DFT results

A surface Zr atom (bonded to 6 O, and to F of the adsorbate; 1.6 Å below the adsorbate-free surface's top heavy atom) beside intact adsorbed CHF3 on (-111)-oriented monoclinic ZrO₂ after surface hydroxylation (4.5 × 10¹⁴ OH/cm² in bridging sites) (θ = 0.75 nm⁻²) was studied in PBEsol ΔSCF on r²SCAN+rVV10 geometries (remark: its lab check passed, but had no case like this; less sure for a transition metal in a compound), where its ΔBE(Zr 3d5/2) vs. the substrate peak equals -0.15 eV.